Simulation summary

The point defect In$_{\mathrm{Cu}}$ (8-fold site) in ordered CuSe$_{0.5}$Te$_{0.5}$ (Pmm2, no. 25) (substituted fraction x = 1/16) was studied in r2SCAN, where its density of states within about 0.4 eV of the Fermi energy equals 0.360 states/eV per atom. intermetallic LuAu$_2$In (Fm$\bar{3}$m, no. 225) was studied in PBEsol, where its density of states within about 0.4 eV of the Fermi energy equals 0.388 states/eV per atom. A neutral C-on-N antisite in Hf2ZrCN2 (P-3m1) (24-atom cell) was studied in r2SCAN, where its density of states within about 0.4 eV of the Fermi energy equals 0.248 states/eV per atom. B2 CoGa was studied in r2SCAN, where its density of states within about 0.4 eV of the Fermi energy equals 0.500 states/eV per atom.